At the r2SCAN meta-GGA level, Al8Fe2Ce (Pbam, No. 55) shows an avg. Bader vol. (Ce) of 21.5 Å^3, an avg. Bader vol. (Fe) of 29.8 Å^3 and an avg. Bader vol. (Al) of 12.2 Å^3.
At the r2SCAN meta-GGA level, cubic Ba<sub>4</sub>AgTa<sub>3</sub>O<sub>12</sub> (Im-3m) shows an avg. Bader vol. (Ag) of 15.1 Å^3, an avg. Bader vol. (Ba) of 22.4 Å^3, an avg. Bader vol. (Ta) of 9.2 Å^3 and an avg. Bader vol. (O) of 13.3 Å^3.
At the r2SCAN meta-GGA level, monoclinic Sr<sub>2</sub>Fe<sub>2</sub>P<sub>2</sub>N (C2/m) shows an avg. Bader vol. (Sr) of 18.0 Å^3, an avg. Bader vol. (Fe) of 12.1 Å^3, an avg. Bader vol. (P) of 26.9 Å^3 and an avg. Bader vol. (N) of 14.9 Å^3.
According to r2SCAN+U, triclinic Na<sub>2</sub>CaMnAl<sub>2</sub>(PO<sub>4</sub>)<sub>2</sub>(OH)<sub>2</sub>F<sub>4</sub> (P-1) has an avg. Bader vol. (Na) of 8.3 Å^3, an avg. Bader vol. (Ca) of 11.8 Å^3, an avg. Bader vol. (Mn) of 10.1 Å^3, an avg. Bader vol. (Al) of 3.1 Å^3, an avg. Bader vol. (H) of 1.5 Å^3 and an avg. Bader vol. (P) of 2.7 Å^3.
At the r2SCAN meta-GGA level, trigonal Y<sub>2</sub>Au<sub>12</sub>Si<sub>7</sub> (P-3) shows an avg. Bader vol. (Y) of 15.9 Å^3, an avg. Bader vol. (Au) of 21.5 Å^3 and an avg. Bader vol. (Si) of 12.7 Å^3.
At the r2SCAN meta-GGA level, cubic MoAl (Fd-3m) shows an avg. Bader vol. (Mo) of 20.1 Å^3 and an avg. Bader vol. (Al) of 9.7 Å^3.
According to r2SCAN meta-GGA, hexagonal LuGaO<sub>3</sub> (P6<sub>3</sub>cm) has an avg. Bader vol. (Lu) of 11.4 Å^3, an avg. Bader vol. (Ga) of 8.3 Å^3 and an avg. Bader vol. (O) of 13.1 Å^3.
At the r2SCAN meta-GGA level, YPtGa2Al4 (P4/mmm) shows an avg. Bader vol. (Y) of 17.1 Å^3, an avg. Bader vol. (Pt) of 38.8 Å^3, an avg. Bader vol. (Ga) of 28.1 Å^3 and an avg. Bader vol. (Al) of 8.3 Å^3.
According to r2SCAN meta-GGA, tetragonal Mn<sub>2</sub>NiPd<sub>5</sub> (I4/mmm) has an avg. Bader vol. (Mn) of 10.7 Å^3, an avg. Bader vol. (Ni) of 12.4 Å^3 and an avg. Bader vol. (Pd) of 16.1 Å^3.
According to r2SCAN+U, triclinic Np<sub>6</sub>PuO<sub>12</sub> (P-1) has an avg. Bader vol. (Np) of 18.0 Å^3, an avg. Bader vol. (Pu) of 19.1 Å^3 and an avg. Bader vol. (O) of 13.9 Å^3.
According to r2SCAN+rVV10, trigonal Pt<sub>3</sub>Rh<sub>2</sub>Se<sub>10</sub> (P-3m1) has an avg. Bader vol. (Pt) of 17.8 Å^3, an avg. Bader vol. (Rh) of 15.6 Å^3 and an avg. Bader vol. (Se) of 21.9 Å^3.
At the r2SCAN meta-GGA level, ZrCoH3 (Cmcm) shows an avg. Bader vol. (Zr) of 12.4 Å^3, an avg. Bader vol. (Co) of 12.4 Å^3 and an avg. Bader vol. (H) of 5.0 Å^3.
At the r2SCAN meta-GGA level, tetragonal Fe<sub>4</sub>Rh<sub>5</sub>Cu (P4/mmm) shows an avg. Bader vol. (Fe) of 10.2 Å^3, an avg. Bader vol. (Rh) of 16.2 Å^3 and an avg. Bader vol. (Cu) of 10.8 Å^3.
According to r2SCAN+rVV10, C13H9CoNO5 (C2/c) has an avg. Bader vol. (N) of 9.3 Å^3, an avg. Bader vol. (H) of 6.4 Å^3, an avg. Bader vol. (Co) of 8.8 Å^3, an avg. Bader vol. (C) of 10.3 Å^3 and an avg. Bader vol. (O) of 14.2 Å^3.
According to r2SCAN meta-GGA, L12 YbIn<sub>3</sub> has an avg. Bader vol. (Yb) of 17.3 Å^3 and an avg. Bader vol. (In) of 26.8 Å^3.
At the r2SCAN+rVV10 level, Rb3Ho2YS6 (C2/m) shows an avg. Bader vol. (Rb) of 26.9 Å^3, an avg. Bader vol. (Ho) of 15.4 Å^3, an avg. Bader vol. (Y) of 14.6 Å^3 and an avg. Bader vol. (S) of 32.4 Å^3.
At the r2SCAN meta-GGA level, trigonal Na<sub>2</sub>RhO<sub>2</sub>F (P-3m1) shows an avg. Bader vol. (Na) of 7.5 Å^3, an avg. Bader vol. (Rh) of 12.5 Å^3, an avg. Bader vol. (O) of 11.6 Å^3 and an avg. Bader vol. (F) of 15.6 Å^3.
At the r2SCAN+rVV10 level, orthorhombic Ba<sub>2</sub>Sb<sub>2</sub>S<sub>5</sub> (Ima2) shows an avg. Bader vol. (Ba) of 28.1 Å^3, an avg. Bader vol. (Sb) of 24.7 Å^3 and an avg. Bader vol. (S) of 32.5 Å^3.
According to r2SCAN+rVV10, monoclinic TlGeICl<sub>2</sub> (Cm) has an avg. Bader vol. (Tl) of 35.5 Å^3, an avg. Bader vol. (Ge) of 17.2 Å^3, an avg. Bader vol. (I) of 48.1 Å^3 and an avg. Bader vol. (Cl) of 31.1 Å^3.
According to r2SCAN meta-GGA, tetragonal Np(P<sub>2</sub>S<sub>6</sub>)<sub>2</sub> (I4<sub>1</sub>/a) has an avg. Bader vol. (Np) of 19.0 Å^3, an avg. Bader vol. (P) of 10.4 Å^3 and an avg. Bader vol. (S) of 29.8 Å^3.
At the r2SCAN+rVV10 level, K2NaTlP2 (Ibam) shows an avg. Bader vol. (K) of 23.8 Å^3, an avg. Bader vol. (Na) of 9.8 Å^3, an avg. Bader vol. (Tl) of 24.9 Å^3 and an avg. Bader vol. (P) of 41.5 Å^3.
At the r2SCAN+rVV10 level, monoclinic ordered GeTe<sub>0.8</sub>Se<sub>0.2</sub> (C2/m) shows an avg. Bader vol. (Ge) of 19.6 Å^3, an avg. Bader vol. (Te) of 31.8 Å^3 and an avg. Bader vol. (Se) of 27.2 Å^3.
At the r2SCAN meta-GGA level, cubic Fe<sub>2</sub>CoSn (F-43m) shows an avg. Bader vol. (Fe) of 12.0 Å^3, an avg. Bader vol. (Co) of 12.7 Å^3 and an avg. Bader vol. (Sn) of 16.5 Å^3.
At the r2SCAN+rVV10 level, triclinic C<sub>21</sub>H<sub>19</sub>N<sub>3</sub>O<sub>4</sub> (P1) shows an avg. Bader vol. (C) of 9.6 Å^3, an avg. Bader vol. (H) of 5.9 Å^3, an avg. Bader vol. (O) of 16.1 Å^3 and an avg. Bader vol. (N) of 14.5 Å^3.
At the r2SCAN meta-GGA level, monoclinic SrCuNpSe<sub>4</sub> (P2<sub>1</sub>/m) shows an avg. Bader vol. (Sr) of 19.2 Å^3, an avg. Bader vol. (Cu) of 13.4 Å^3, an avg. Bader vol. (Np) of 20.9 Å^3 and an avg. Bader vol. (Se) of 29.8 Å^3.
At the r2SCAN meta-GGA level, Li2MnInS4 (P2/m) shows an avg. Bader vol. (Li) of 3.7 Å^3, an avg. Bader vol. (Mn) of 10.4 Å^3, an avg. Bader vol. (In) of 14.2 Å^3 and an avg. Bader vol. (S) of 27.2 Å^3.
According to r2SCAN+rVV10, monoclinic Li<sub>2</sub>CeThTe<sub>4</sub> (P2/m) has an avg. Bader vol. (Li) of 4.3 Å^3, an avg. Bader vol. (Ce) of 22.9 Å^3, an avg. Bader vol. (Th) of 25.0 Å^3 and an avg. Bader vol. (Te) of 45.7 Å^3.
At the r2SCAN meta-GGA level, UNpFeIr (F-43m) shows an avg. Bader vol. (U) of 17.5 Å^3, an avg. Bader vol. (Np) of 18.3 Å^3, an avg. Bader vol. (Fe) of 12.1 Å^3 and an avg. Bader vol. (Ir) of 19.7 Å^3.
At the r2SCAN+U level, orthorhombic RbBaCrO<sub>4</sub> (Pnma) shows an avg. Bader vol. (Rb) of 24.0 Å^3, an avg. Bader vol. (Ba) of 23.9 Å^3, an avg. Bader vol. (Cr) of 7.5 Å^3 and an avg. Bader vol. (O) of 16.4 Å^3.
According to r2SCAN meta-GGA, cubic Ag<sub>3</sub>Ga<sub>8</sub> (Pm-3m) has an avg. Bader vol. (Ag) of 20.9 Å^3 and an avg. Bader vol. (Ga) of 18.5 Å^3.
According to r2SCAN meta-GGA, orthorhombic Y<sub>6</sub>Cu<sub>5</sub>Ga (Cmmm) has an avg. Bader vol. (Y) of 16.8 Å^3, an avg. Bader vol. (Cu) of 25.0 Å^3 and an avg. Bader vol. (Ga) of 28.2 Å^3.
According to r2SCAN meta-GGA, Fe5Al8 (I-43m) has an avg. Bader vol. (Fe) of 17.8 Å^3 and an avg. Bader vol. (Al) of 10.3 Å^3.